First-principles data

| Crystal | System | Theory | Remark | ²H QCC (C_Q) [MHz] | EFG tensor asymmetry |
|---|---|---|---|---|---|
| amorphous InGaZnO4 (cooled at 270 K/ps) | H atom (neighbours In at 1.73 Å (which has 5 O); nearest O at 2.43 and 2.68 Å) at an O vacancy holding two H (charge 0; as two H on metals; the missing O was bonded to 1 In, 1 Ga and 2 Zn; nearest metals Ga at 1.9 Å, Zn at 2.1 Å, Zn at 3.1 Å, In at 3.3 Å and In at 3.4 Å) | HSE06 on r2SCAN geometries | such values missed their lab check, which had only other elements; a learned potential made the glass; includes a lasting rearrangement of the glass | 0.062 | 0.06 |